Calculated properties

r2SCAN meta-GGA gives hexagonal LaZr$_{5}$ (space group P$\bar{6}$m2) a number of electrons outside the atoms per formula unit of 0.24.
r2SCAN+rVV10 gives monoclinic Ba$_{8}$PtN$_{2}$ (space group C2/c) a number of electrons outside the atoms per formula unit of 0.29.
r2SCAN meta-GGA predicts that orthorhombic Li$_{6}$CdIn (space group Amm2) has a number of electrons outside the atoms per formula unit of 0.03.
r2SCAN meta-GGA gives cubic SrMg$_{22}$Ga$_{6}$ (space group Fm$\bar{3}$m) a number of electrons outside the atoms per formula unit of 1.97.
r2SCAN meta-GGA gives tetragonal Y$_{5}$Ni$_{2}$Si (space group I4/mcm) a number of electrons outside the atoms per formula unit of 0.12.
r2SCAN meta-GGA predicts that rhombohedral ScHf$_{2}$Zr$_{4}$ (space group R$\bar{3}$m) has a number of electrons outside the atoms per formula unit of 0.19.
r2SCAN meta-GGA gives orthorhombic Zr$_{5}$Pd$_{3}$ (space group Pmmm) a number of electrons outside the atoms per formula unit of 0.41.
r2SCAN meta-GGA predicts that tetragonal Ti$_{3}$Co$_{2}$ (space group P4/mmm) has a number of electrons outside the atoms per formula unit of 0.10.
r2SCAN meta-GGA predicts that Ca5Hg3 (space group I4/mcm) has a number of electrons outside the atoms per formula unit of 0.06.
r2SCAN meta-GGA predicts that Ti3Ni (space group Cmcm) has a number of electrons outside the atoms per formula unit of 0.17.
r2SCAN meta-GGA predicts that Ca2GaAl7 (space group P4mm) has a number of electrons outside the atoms per formula unit of 0.62.
r2SCAN meta-GGA gives Y5Zn2Ga (space group I4/mcm) a number of electrons outside the atoms per formula unit of 0.03.
r2SCAN meta-GGA gives Y3IrO (space group Cmcm) a number of electrons outside the atoms per formula unit of 0.08.
r2SCAN+rVV10 predicts that orthorhombic Y$_{10}$SiSb$_{5}$ (space group Pmc2$_{1}$) has a number of electrons outside the atoms per formula unit of 0.20.
r2SCAN meta-GGA gives hexagonal Y$_{3}$Sc (space group P6$_{3}$/mmc) a number of electrons outside the atoms per formula unit of 0.19.
r2SCAN meta-GGA predicts that hexagonal Ca$_{3}$Mg$_{2}$Ag$_{3}$ (space group P6$_{3}$/mcm) has a number of electrons outside the atoms per formula unit of 0.08.
r2SCAN meta-GGA gives tetragonal Ca$_{4}$Zn (space group P$\bar{4}$2$_{1}$c) a number of electrons outside the atoms per formula unit of 0.31.
r2SCAN+rVV10 gives rhombohedral Ba$_{2}$RhCu$_{2}$ (space group R$\bar{3}$m) a number of electrons outside the atoms per formula unit of 0.22.
r2SCAN+rVV10 predicts that rhombohedral Ba$_{2}$Ni$_{2}$Ga (space group R$\bar{3}$m) has a number of electrons outside the atoms per formula unit of 0.10.
r2SCAN meta-GGA gives cubic Y$_{4}$NiIn (space group F$\bar{4}$3m) a number of electrons outside the atoms per formula unit of 0.28.
r2SCAN meta-GGA predicts that tetragonal HfTi$_{4}$Ni (space group P4/mmm) has a number of electrons outside the atoms per formula unit of 0.40.
r2SCAN meta-GGA gives Sc5GaSi2 (space group I4/mcm) a number of electrons outside the atoms per formula unit of 0.07.
r2SCAN meta-GGA gives tetragonal ZrTi$_{2}$Cu (space group P4/mmm) a number of electrons outside the atoms per formula unit of 0.17.
r2SCAN meta-GGA predicts that Ti6CoNi (space group I4/mmm) has a number of electrons outside the atoms per formula unit of 0.43.